Simulation summary

We ran HSE06 hybrid DFT on Al on Ti's site next to a vacancy of O in anatase TiO2 (I41/amd) (in its lowest form at each charge) (remark: an unsure charge correction; the supercell may bias an open shell's anisotropy; not checked against measurements) and found that its shift of the defect formation energy on +1.5% hydrostatic volume change, q = +2, Fermi level pinned at the valence band maximum is -145 meV, its formation energy at +2% (001) biaxial strain relative to the unstrained crystal, charge state +2, Fermi level at the valence band maximum is -150 meV and its formation enthalpy change of the defect in charge state +2 with uniaxial loading along [100] to +1% strain, preferred orientation, Fermi energy at the valence-band edge is -98 meV.
We ran HSE06 hybrid DFT on As on Ga's site in CuAu-I ordered InGaAs2 (P-4m2) (an ordered alloy, in its lowest form at each charge) (remark: a charge isn't stable at this strain; not checked against measurements) and found that its change in defect formation energy at +1.5% volumetric strain under hydrostatic deformation, charge state 0 is -69 meV and its ΔE$_{form}$ (+2% biaxial strain, (001) plane, q = 0) is -142 meV.